First-principles data

Task: estimate the DFT-PBEsol result for monoclinic Al2GaN3 in Cm.
Answer: harmonic average of the effective mass of holes over crystal directions 0.652 m_e

Q: What does DFT-PBEsol give for hexagonal ZrHfN2 in P-6m2 (ordered, space group P-6m2, 50% unlike pairs)?
A: The volume is 11.6 Å3/atom.